{"formula": "Ru(CO)4 adsorbed on Ru/Si-terminated CsCl-type RuSi(110) precovered with 5.1 Cl per nm²", "case": "0.97 nm² cell", "xc": "optB88-vdW//rev-vdW-DF2", "remark": "the same calculation in rev-vdW-DF2 missed its lab check on clean surfaces; the layer rearranges into a higher form than its reference, and a lower one may exist; it may split as it lands", "change in adsorption energy relative to the clean surface (positive = weaker binding) [eV]": 0.04}